Ag2AlLaPb (#107), (1+1) SL by MS-PBEl → calculated electronic band gap 0.00 eV
PNCl2 (dichlorophosphazene) (#36) by rev-vdW-DF2 → conduction-band effective mass 1.89 m_0
Cr5Sn (#65) by AM05 (remark: doubtful: it includes the strain energy of another functional's geometry) → formation energy 0.17 eV/atom
Ti2Co4CuRh (P4/mmm), 1 + 1 superlattice by r2SCAN (remark: doubtful) → elastic stiffness c13 138.5 GPa, elastic stiffness c33 226.8 GPa, elastic stiffness c44 139.8 GPa, highest spin moment of any atom 1.371 Bohr magnetons, polycrystalline Poisson's ratio ν (Hill average) 0.285, longitudinal wave velocity of the polycrystalline aggregate 6.045 km/s
AuCuInZr3 (#51), (2+2) SL by r2SCAN → volume 19.6 Å^3/atom
IrSSn (#14) by evGW@r2SCAN → calculated electronic band gap 1.23 eV
MnMo2O8Zn (#3), (1+1) SL by r2SCAN → formation energy -2.12 eV/atom
Sc4IrNi2Zn (R-3m) by PBEsol → formation energy -0.61 eV/atom
Au2In2Sb (#164) by revTPSS (remark: doubtful: it includes the strain energy of another functional's geometry) → formation energy -0.04 eV/atom
H2KO6RbS2 (#1), (1+1) SL by MACE-MPA-0+D3(BJ) (machine-learned potential) → Debye temperature from elastic wave velocities 282.3 K
Ge2LaPdSi (#107) by SCAN (remark: doubtful: it includes the strain energy of another functional's geometry) → formation energy -0.78 eV/atom
AgGaSSe (#115), (2+2) SL by HSE06 → formation energy -0.57 eV/atom